First-principles data

compound	system	method	remark	result
gas-phase reaction HfCp2Cl2 + Si(OH)3(Si(OH)3) → Hf(Si(OH)3)Cp2Cl + SiCl(OH)3	second reactant: a molecular model of an oxygen vacancy, which is an Si-Si bond; surface modeled: silica	ωB97X-D3(BJ)	-	r(Hf–Si) for the bond formed in the first product 2.67 Å; Mayer bond order (MBO) of the newly formed Hf–Si bond in the first product 0.90; net atomic charge of Hf in the first product by Hirshfeld partitioning 0.41 e; Si-Cl bond length in the second product (bond formed by the reaction) 2.06 Å; Mayer bond order (MBO) of the newly formed Si–Cl bond in the second product 1.13; net charge on Si in the second product from Hirshfeld population analysis 0.52 e
gas-phase reaction HfCpCl3 + SiH(OSiH3)3 → Hf(Si(OSiH3)3)Cl3 + CpH	second reactant: a molecular model of a hydride; surface modeled: silica	ωB97X-D3(BJ)	the new group bends back onto the metal, which a surface may not allow	r(Hf–Si) for the bond formed in the first product 2.70 Å; Mayer bond order (MBO) of the newly formed Hf–Si bond in the first product 0.92; net atomic charge of Hf in the first product by Hirshfeld partitioning 0.55 e